Calculated properties

[r2SCAN+rVV10 with HSE06 band edges] Fm-3m BaTe(100) on P63mc CdSe(10-10): valence band offset of BaTe with respect to CdSe = 0.476 eV, conduction band offset of BaTe with respect to CdSe = 1.06 eV
[r2SCAN+rVV10 with HSE06 band edges] P63/mmc BaAgSb (10-12) with a R-3m RbNdSe2 (10-14) overlayer, coincidence cell 3 (remark: 4f levels left out): valence band offset of RbNdSe2 with respect to BaAgSb = -2.49 eV, conduction band offset of RbNdSe2 with respect to BaAgSb = -0.340 eV
[r2SCAN+rVV10 with HSE06 band edges] Pbam Ca2SnO4 (010) with a Fm-3m SrTe (100) overlayer: valence band offset of SrTe with respect to Ca2SnO4 = 2.48 eV, conduction band offset of SrTe with respect to Ca2SnO4 = 0.208 eV
[r2SCAN+rVV10 with HSE06 band edges] Pnma NaMgF3 (001) with a F-43m GaSb (110) overlayer: valence band offset of GaSb with respect to NaMgF3 = 6.30 eV, conduction band offset of GaSb with respect to NaMgF3 = -2.70 eV
[r2SCAN+rVV10 with HSE06 band edges] R-3m B6O (01-12) with a F-43m BN (110) overlayer, coincidence cell 2: valence band offset of BN with respect to B6O = -2.14 eV, conduction band offset of BN with respect to B6O = 0.845 eV
[r2SCAN+rVV10 with HSE06 band edges] P-3m1 BaMg2Sb2(10-11) on Cmcm InI(010): valence band offset of BaMg2Sb2 with respect to InI = 0.429 eV, conduction band offset of BaMg2Sb2 with respect to InI = 0.179 eV
[r2SCAN+rVV10 with HSE06 band edges] P-3m1 Nd2O2Se (01-11) with a Pnma YCuS2 (100) overlayer (remark: 4f levels left out): valence band offset of YCuS2 with respect to Nd2O2Se = 0.354 eV, conduction band offset of YCuS2 with respect to Nd2O2Se = 0.0230 eV
[r2SCAN+rVV10 with HSE06 band edges] Fm-3m NaCl (110) with a Cmcm BaPdS2 (110) overlayer: valence band offset of BaPdS2 with respect to NaCl = 3.39 eV, conduction band offset of BaPdS2 with respect to NaCl = -2.10 eV